Simulation summary

Compound & Symmetry & Case & Functional & Remark & Result \\
\hline
cubic yttrium(III) oxide & Ia-3 & iron atom occupying an yttrium lattice site, charge -1, spin 2, on the Y site with 6 O at a mean 2.28 Å, about Ci symmetry, nucleus: O with 1 Fe at 2.23 Å and 3 Y at 2.24 to 2.30 Å, 2.23 Å from the atom with the most spin, mean of 2 alike & HSE & - & net p-electron spin within the atom's projector augmented-wave sphere 0.028 electrons \\
monoclinic hafnium dioxide & P21/c & zirconium-indium pair (Zr_{Hf}–In_{Hf}), charge 0, spin 1/2, about C1 symmetry, nucleus: In with 7 O at 2.09 to 2.49 Å, part of the defect, 2.49 Å from the atom with the most spin & DD-PBE0 on HSE06 geometries & - & ¹¹⁵In nuclear quadrupole coupling constant 164 MHz; spin-up minus spin-down electron count in the atom's Voronoi cell 0.001 electrons \\
a-HfSiO4 & - & reaction Si-O + CH3OH → Si-OCH3 + H-O of one molecule with one Si-O bond, one representative 1.63 Å Si–O bond in a 137° Si–O–Hf linkage, with 4 O ligands on the attacked Si and 1 Si and 1 Hf on the leaving O & r2SCAN on r2SCAN+rVV10 geometries & not checked against measurements; a learned potential made the glass; other bonds change too; the search is unsure in glasses with a metal & pre-reactive complex energy relative to the separated reactants (free molecule and empty glass) 0.55 eV \\
F/CoSi2(110) (Co–Si-terminated surface) & - & weakest-bound F at 9.9 atoms/nm² (8/cell), most stable site, others still adsorbed & rev-vdW-DF2 & the layer reconstructs the surface, and other reconstructions may be lower; metastable, as a structure with a displaced host atom lies lower & imaginary vibrational frequency of F in the fixed host (lowest of three modes) 60 cm⁻¹; second lowest of the three F normal-mode frequencies in a rigid host 167 cm⁻¹; F vib. freq. (fixed host, max. of 3 modes) 635 cm⁻¹ \\